Q: What does PET-OMAD-S (machine-learned potential) give for monoclinic ordered Si0.5Sn0.5 [Cm]?
A: The heat of formation is 0.25 eV atom⁻¹.

Q: What does PBE give for monoclinic ZrTi2O6 [C2]?
A: The mean atomic volume is 21.6 Å³ per atom.

Task: estimate the PBE result for bcc iron.
Answer: C12 147.7 GPa, C44 104.7 GPa, largest local spin magnetic moment μ_spin 2.216 Bohr magnetons, Voigt-Reuss-Hill Poisson ratio ν_VRH 0.303, speed of sound (longitudinal, polycrystalline) 6.123 km/s and v_t (polycrystal) 3.253 km/s
Experiment gives Fe (Im-3m) a C12 of 141 GPa (α, single crystal), a C44 of 116 GPa (α, 298 K), an ordered moment of 2.2 μB (for Fe, polarized neutron diffraction), a Poisson's ratio of 0.29 (α, 298 K), a longitudinal speed of sound of 5.952 km/s and a transverse speed of sound of 3220 m/s.

Task: estimate the PBE result for orthorhombic ordered Mg0.5Zn0.5O [Pmn2_1] (uniaxially strained by -1.6% along [001]).
Answer: mean atomic volume 12.2 Å³ per atom

Task: estimate the HSE06 result for cubic silver oxide [Pn-3m] ((110)-plane biaxial strain: +0.8%).
Answer: computed band gap E_g 1.20 eV
As measured, unstrained Ag2O (Pn-3m) has a band gap of 1.4 eV (direct, approximate).

Task: estimate the PBEsol result for Ge4S2SeTe [Cm] (+1.5% uniaxial strain along [001]).
Answer: mean atomic volume 22.0 Å³ per atom

Task: estimate the PBE+D4+SOC result for Zn4Te2SSe [Amm2] (at 2 GPa).
Answer: reciprocal of the direction-averaged inverse hole effective mass 0.197 m₀

Task: estimate the PBE result for rhombohedral ordered In0.25Al0.75P [R3m] ((10-10)-plane biaxial strain: +0.75%) (remark: doubtful).
Answer: conduction-band effective mass 0.35 m₀

Q: What does r2SCAN give for tetragonal PbCdSSe [P4/mmm]?
A: The mean atomic volume is 25.0 Å³ per atom.

Q: What does PBE give for cubic TiGe [F-43m]?
A: The heat of formation is 0.42 eV atom⁻¹.

Q: What does SevenNet-l3i5+D3(BJ) (machine-learned potential) give for orthorhombic ZrGe2SiO8 [Imm2]?
A: The mean atomic volume is 10.0 Å³ per atom.

Q: What does PBEsol+D3(BJ) give for cubic NaLiSiH6 [F-43m] (uniaxially strained by +0.5% along [111])?
A: The computed lowest direct band-gap energy E_dir is 1.886 eV.

Q: What does PBE give for rhombohedral AuCrO2 [R-3m]?
A: The largest local spin magnetic moment μ_spin is 2.429 Bohr magnetons.

Q: What does PBE give for orthorhombic SrPbLa4O8 [Amm2]?
A: The heat of formation is -2.88 eV atom⁻¹.

Task: estimate the rSCAN result for trigonal ordered ZnS0.5Se0.5 [P3m1] (uniaxially strained by +1.5% along [11-20]).
Answer: mean atomic volume 21.1 Å³ per atom

Q: What does PBE give for tetragonal TaTiC2 [P4/mmm] (uniaxially strained by +0.8% along [100])?
A: The mean atomic volume is 10.8 Å³ per atom.

Q: What does r2SCAN give for monoclinic V3Te4 [C2/m]?
A: The magnetic moment per atom is 0.96 μ_B/atom.

Q: What does r2SCAN give for Cd2Zn2S3Se [P3m1]?
A: The reciprocal of the direction-averaged inverse hole effective mass is 0.439 m₀, the modulus of rigidity (Hill average) is 22.51 GPa, the Young's modulus E in the Hill approximation is 60.38 GPa, the C11 is 90.52 GPa and the C12 is 48.00 GPa.

Task: estimate the CHGNet 0.3.0+D3(BJ) (machine-learned potential) result for 4H-tin disulfide ((0001)-plane biaxial strain: +1.6%).
Answer: mean atomic volume 22.7 Å³ per atom

Q: What does PBEsol give for orthorhombic LiMnRhO4 [Imma] (uniaxially strained by +1% along [100])?
A: The reciprocal of the direction-averaged inverse hole effective mass is 1.510 m₀, the largest local spin magnetic moment μ_spin is 2.456 Bohr magnetons, the strain energy is 0.602 meV per atom and the applied uniaxial stress (σ > 0 for tension) is 1.999 GPa.

Q: What does r2SCAN give for cubic AlBiO3?
A: The computed band gap E_g is 2.10 eV.

Q: What does r2SCAN give for trigonal GaAl5P3As3 [P3m1] ((0001)-plane biaxial strain: +1%)?
A: The reciprocal of the direction-averaged inverse hole effective mass is 0.307 m₀, the strain energy is 2.474 meV per atom and the mean in-plane stress σ_∥ (positive = tensile) is 1.803 GPa.

Q: What does PBE give for tetragonal ordered SrZr0.5Hf0.5O3 [P4/mcc]?
A: The calculated density is 6.391 g/cc, the mean nearest-neighbour (NN) spacing is 2.198 Å, the lattice parameter along the a axis is 5.798 Å and the c-axis length is 8.363 Å.

Q: What does PBE give for trigonal GeSiCSn [P3m1]?
A: The heat of formation is 0.45 eV atom⁻¹.